## lone copper atom adsorbed on the (210) plane of its own fcc crystal (Cu), larger periodic cell containing 180 sites, ideal bulk-truncated surface
RPBE results
remark: not checked against measurements; this ideal face wouldn't be stable in equilibrium
ΔE_f (bulk reference): -0.02 eV

## Cl dopant at the O site of amorphous In-Ga-O with cation ratio In:Ga = 2:1, relative to half a molecule each of Cl2 and O2, electron chemical potential at the CBM, O site with original nearest neighbours Ga at 1.86, 1.94 Å and In at 2.26 Å
r2SCAN meta-GGA results
remark: a learned potential made the glass; not checked against measurements; one site in one model; includes a lasting rearrangement of the glass
E^f (q = -1): 4.33 eV

## CH3C(CH2)NC(CH3)NCCH3 adsorbed on Ni-terminated δ-Ni2Si(100) (axes b < a < c)
r²SCAN+rVV10//rev-vdW-DF2 results
remark: the same calculation in rev-vdW-DF2 missed its lab check
E_form (ref. CH4(g), NH3(g), H2(g)): 7.22 eV

## interstitial O in amorphous In-Ga-Zn oxide (In:Ga:Zn = 4:1:1), at a site where it rests at charge 0 as a peroxide ion, with O bonded to Zn at 2.01 Å, In at 2.21 Å, In at 2.65 Å, and O bonded to In at 2.20 Å, In at 2.26 Å, Fermi level at the conduction band minimum, against ½O2
r2SCAN meta-GGA results
remark: a learned potential made the glass; not checked against measurements, and a related check on crystals missed; a single hole may be bound too weakly; one site in one model; includes a lasting rearrangement of the glass
E^f (q = -1): 0.21 eV

## Mo(321) with adsorbed CH3CHC(C)O
RPBE//rev-vdW-DF2 results
remark: the same calculation in rev-vdW-DF2 missed its lab check
E_form (ref. CH4(g), H2O(g), H2(g)): 3.92 eV

## c-CH2CH2CHCHCH on RhAl(110) with mixed Al/Rh termination
r²SCAN+rVV10//rev-vdW-DF2 results
remark: the same calculation in rev-vdW-DF2 missed its lab check
formation energy (reference species: CH4(g), H2(g)): 4.75 eV

## CH adsorbed on Al/Sc-terminated Al3Sc(111) precovered with 13.8 Al per nm², 1.16 nm² cell
optB88-vdW//rev-vdW-DF2 results
remark: the same calculation in rev-vdW-DF2 missed its lab check on clean surfaces
formation energy (reference species: CH4(g), H2(g)): 0.56 eV
ΔE_ads relative to the clean surface (positive = weaker adsorption): -0.65 eV

## F dopant at the O site of amorphous In-Zn-O with cation ratio In:Zn = 1:1, O site with initial bond lengths O–Zn 1.93, 1.95, 2.18 Å and O–In 2.05 Å, Fermi level at the CBM, chemical potentials from ½F2 and ½O2
HISS results
remark: a learned potential made the glass; not checked against measurements; one site in one model; includes a lasting rearrangement of the glass
E^f (q = -1): 3.35 eV

## cyclic fragment cyclo[CH2CH2CH2CHCH2CH2CHCH] on the Si-terminated PtSi(011) slab (cell axes b < a < c)
RPBE//rev-vdW-DF2 results
remark: the same calculation in rev-vdW-DF2 missed its lab check
formation energy (reference species: CH4(g), H2(g)): 8.10 eV

## atomic C adsorbed on Si-terminated hexagonal MoSi2(10-11)
r²SCAN+rVV10//rev-vdW-DF2 results
remark: the same calculation in rev-vdW-DF2 missed its lab check
formation energy (reference species: CH4(g), H2(g)): 1.67 eV

## Co(CO) on Si-precovered (16.1 nm⁻²), Si-terminated CoSi2(111), lateral cell area: 1.12 nm²
RPBE//rev-vdW-DF2 results
remark: the same calculation in rev-vdW-DF2 missed its lab check on clean surfaces
formation energy taking Co(s), CH4(g), H2O(g) and H2(g) as the reference states: 1.36 eV
ΔE_ads relative to the clean surface (positive = weaker adsorption): 0.71 eV

## amorphous indium gallium zinc oxide (In:Ga:Zn = 3:2:1 in atomic ratio) with interstitial chlorine, E_F = E_CBM, with respect to ½Cl2, site geometry at charge -1: chloride ion, d(Cl–Ga) = 2.33 Å, d(Cl–In) = 2.79 Å
HSE06 hybrid DFT results
remark: a learned potential made the glass; not checked against measurements; one site in one model
E^f (q = -1): -1.08 eV